Calculated properties

| Crystal | System | Functional | Remark | Result |
|---|---|---|---|---|
| gas-phase reaction GeMe3F → GeMe3 + F | - | ωB97M-V//PBE0-D3(BJ) | - | BDE_298 559.3 kJ mol⁻¹; ΔG_rxn at 298 K and 1 bar 517 kJ mol⁻¹; ΔG_rxn at 500 K and 1 bar 488 kJ mol⁻¹; ΔG_rxn at 700 K and 1 bar 459 kJ mol⁻¹ |
| gas-phase reaction Ag(iPrCp) → Ag + iPrCp | - | ωB97M-V//PBE0-D3(BJ) | not checked against measurements | BDE_298 140.8 kJ mol⁻¹; ΔG_rxn at 298 K and 1 bar 102 kJ mol⁻¹; ΔG_rxn at 500 K and 1 bar 74 kJ mol⁻¹; ΔG_rxn at 700 K and 1 bar 46 kJ mol⁻¹ |
| gas-phase reaction LaCp2(iBu) → LaCp2 + iBu | - | CCSD(T)//PBE0-D3(BJ) | not checked against measurements; a large T1 diagnostic | BDE_298 271.8 kJ mol⁻¹ |
| gas-phase reaction Sr(allyl)2 → Sr(allyl) + allyl | - | ωB97M(2)//PBE0-D3(BJ) | not checked against measurements | BDE_298 229.9 kJ mol⁻¹ |
| gas-phase reaction Nb(vinyl)F4 → NbF4 + vinyl | - | PBE0-D3(BJ) | not checked against measurements | BDE_298 259.1 kJ mol⁻¹; reaction entropy at 298 K and 1 bar 178 J/(mol K) |
| the gas-phase reaction W(CO)5(NH3) → W(CO)4(NH3) + CO | - | PBE0-D3(BJ) | this method missed its lab check | BDE_298 186.2 kJ mol⁻¹; reaction entropy at 298 K and 1 bar 179 J/(mol K) |
| the gas-phase reaction Y(SiH3)3 → Y(SiH3)2 + SiH3 | - | PBE0-D3(BJ) | not checked against measurements | BDE_298 229.0 kJ mol⁻¹; reaction entropy at 298 K and 1 bar 124 J/(mol K) |
| the gas-phase reaction BiCl2(OMe) → BiCl2 + OMe | - | PBE0-D3(BJ) | not checked against measurements | BDE_298 238.2 kJ mol⁻¹; reaction entropy at 298 K and 1 bar 165 J/(mol K) |
| gas-phase reaction GeMe3(acac) → GeMe3 + acac | acac: acetylacetonato | CCSD(T)//PBE0-D3(BJ) | not checked against measurements | BDE_298 329.2 kJ mol⁻¹ |
| gas-phase reaction Ti(NEt2)4 → Ti(NEt2)3 + NEt2 | - | r2SCAN-D4//PBE0-D3(BJ) | not checked against measurements | BDE_298 313.2 kJ mol⁻¹ |
| gas-phase reaction Al(iPr-fmd)3 → Al(iPr-fmd)2 + iPr-fmd | iPr-fmd: N,N'-diisopropylformamidinato | ωB97M-V//PBE0-D3(BJ) | not checked against measurements | BDE_298 495.0 kJ mol⁻¹; ΔG_rxn at 298 K and 1 bar 418 kJ mol⁻¹; ΔG_rxn at 500 K and 1 bar 365 kJ mol⁻¹; ΔG_rxn at 700 K and 1 bar 313 kJ mol⁻¹ |
| the gas-phase reaction SiF3(OSiH3) → SiF3 + OSiH3 | - | r2SCAN-D4//PBE0-D3(BJ) | not checked against measurements | BDE_298 566.9 kJ mol⁻¹ |